Calculated properties

| Compound | Space group | Method | Electric field gradient Vzz at Ba [×10²¹ V/m²] | Ba quadrupolar asymmetry parameter ηQ | Absolute value of the nuclear quadrupole coupling constant of barium [MHz] | Ba NQR frequency ν_NQR (highest line) [MHz] | Electric field gradient Vzz at Mn [×10²¹ V/m²] | Mn quadrupolar asymmetry parameter ηQ |
|---|---|---|---|---|---|---|---|---|
| BaMnIrO6 | P312 | r2SCAN+U | -13.5 | 0.00 | 77.3 | 38.7 | 1.34 | 0.00 |